First-principles data

crystal & case & method & remark & W-Br distance in the transition state (breaking bond) [Å] & magnitude of the transition state's imaginary frequency (rigid slab) [cm-1] & net Bader charge on the adsorbate in the transition state [e] & zero-point correction to the forward barrier [eV] \\
\hline
WBr5(ads) → WBr4(ads) + Br(ads) on Si-terminated tetragonal WSi2(112), CH3-precovered at 4.8 nm⁻² & supercell area of 1.24 nm² & rev-vdW-DF2 & the surface itself rearranges; the layer rearranges into a higher form than its reference, and a lower one may exist & 3.00 & 41 & -1.29 & -0.01 \\